Formula; Space group; System; Theory; Result; experimental value
CuAl2-type iron digermanide; -; (110)-plane biaxial strain: +1.6%; DFT (LDA); "near-Fermi-level density of states (DOS, window half-width ≈ 0.2 eV) 0.569 states/eV per atom; spin polarization near the Fermi level -20.44 %; largest single-site spin moment (m_max) 1.250 μ_B"; unstrained FeGe2 (I4/mcm): ordered moment 1 μB (for Fe, 4.2 K, approximate)
hcp elemental barium; -; initial structure: hcp; DFT-HSE06; near-Fermi-level density of states (DOS, window half-width ≈ 0.2 eV) 1.135 states/eV per atom; -
IrIn6; P4/mmm, #123; ε_biax = +3% in the (110) plane, all other strains zero; OFR2; near-Fermi-level density of states (DOS, window half-width ≈ 0.2 eV) 0.503 states/eV per atom; -
V5Pb; Cmmm, #65; -; DFT-PBEsol; "near-Fermi-level density of states (DOS, window half-width ≈ 0.2 eV) 0.924 states/eV per atom; G_Hill 72.18 GPa; Hill Young's modulus EH 190.1 GPa; Poisson's ratio (Voigt–Reuss–Hill average) 0.317; longitudinal wave velocity of the polycrystalline aggregate 5.529 km/s; vt (polycrystal) 2.864 km/s"; -
TiMo2TaSi4; Pmm2, #25; +3% [010] uniaxial strain, lateral dimensions fixed; MS1; "near-Fermi-level density of states (DOS, window half-width ≈ 0.2 eV) 0.436 states/eV per atom; E_strain 14.11 meV atom⁻¹; uniaxial stress (+ tensile, − compressive) 10.24 GPa"; -
Cu3Rh2Pt; P3m1, #156; -; mBEEF; near-Fermi-level density of states (DOS, window half-width ≈ 0.2 eV) 1.106 states/eV per atom; -
Ti3PtB4; Pmmm, #47; constrained to the V3PtB4 lattice; DFT-r2SCAN; near-Fermi-level density of states (DOS, window half-width ≈ 0.2 eV) 0.345 states/eV per atom; -
SrAuCuSi2; I-4m2, #119; -1.6% axial strain in the [001] direction; DFT (LDA); near-Fermi-level density of states (DOS, window half-width ≈ 0.2 eV) 0.320 states/eV per atom; -
Zr3Ti3Zn2Si; P-62m; -; HISS; near-Fermi-level density of states (DOS, window half-width ≈ 0.2 eV) 0.732 states/eV per atom; -
CdAg; I41/amd, #141; -; DFT (LDA); near-Fermi-level density of states (DOS, window half-width ≈ 0.2 eV) 0.258 states/eV per atom; -
Li2BaSbP; I4mm, #107; constrained to the Li2BaAsP lattice; DFT-PBEsol; near-Fermi-level density of states (DOS, window half-width ≈ 0.2 eV) 0.117 states/eV per atom; -
BaTa2P2; I4/mmm, #139; -; AM05; near-Fermi-level density of states (DOS, window half-width ≈ 0.2 eV) 0.407 states/eV per atom; -
TiNb2Si2C5; P3m1, #156; constrained to the ZrNb2Si2C5 lattice; DFT-HSE06; near-Fermi-level density of states (DOS, window half-width ≈ 0.2 eV) 0.328 states/eV per atom; -
TiRuPtAl; P4mm, #99; -; DFT (LDA); "near-Fermi-level density of states (DOS, window half-width ≈ 0.2 eV) 0.513 states/eV per atom; average Fermi velocity 3.051 10⁵ m/s"; -
LaSc2NC2; P-3m1, #164; constrained to the LaSc2NO2 lattice; HISS; near-Fermi-level density of states (DOS, window half-width ≈ 0.2 eV) 0.678 states/eV per atom; -
ordered Ba0.5Sr0.5Cu2; P6/mmm, #191; -; WC; near-Fermi-level density of states (DOS, window half-width ≈ 0.2 eV) 0.453 states/eV per atom; -
NbMoSe3Te; P3m1, #156; (0001)-plane biaxial strain: -3%; HSE06+D3(BJ); "near-Fermi-level density of states (DOS, window half-width ≈ 0.2 eV) 0.399 states/eV per atom; E_strain 26.93 meV atom⁻¹; average of the two in-plane principal stresses (tension taken as positive) -7.114 GPa"; -
CsCl-type CoSi; Pm-3m; -0.5% uniaxial strain along [001]; DFT (LDA); "near-Fermi-level density of states (DOS, window half-width ≈ 0.2 eV) 0.883 states/eV per atom; average Fermi velocity 2.615 10⁵ m/s; spin polarization near the Fermi level -52.07 %; largest single-site spin moment (m_max) 0.463 μ_B; E_strain -0.105 meV atom⁻¹; uniaxial stress (+ tensile, − compressive) 0.225 GPa"; -
Ni5Pb; Cmmm, #65; -; DFT-r2SCAN; "near-Fermi-level density of states (DOS, window half-width ≈ 0.2 eV) 1.062 states/eV per atom; spin polarization near the Fermi level -63.93 %; largest single-site spin moment (m_max) 0.573 μ_B"; -
In2Mg; I4/mcm, #140; -; rMS-RPBEl; near-Fermi-level density of states (DOS, window half-width ≈ 0.2 eV) 0.413 states/eV per atom; -
Ag2CuZn; C2/m, #12; -; DFT-r2SCAN; "near-Fermi-level density of states (DOS, window half-width ≈ 0.2 eV) 0.249 states/eV per atom; average Fermi velocity 11.84 10⁵ m/s"; -
Ti2Ni; I4/mcm, #140; -; HSE12s; near-Fermi-level density of states (DOS, window half-width ≈ 0.2 eV) 0.759 states/eV per atom; -
TaPd2Pt; P4/mmm; -; r²SCAN+SOC; near-Fermi-level density of states (DOS, window half-width ≈ 0.2 eV) 1.225 states/eV per atom; -
Au2PdIn; I4/mmm, #139; -; rMS-RPBEl; "near-Fermi-level density of states (DOS, window half-width ≈ 0.2 eV) 0.352 states/eV per atom; average Fermi velocity 9.806 10⁵ m/s"; -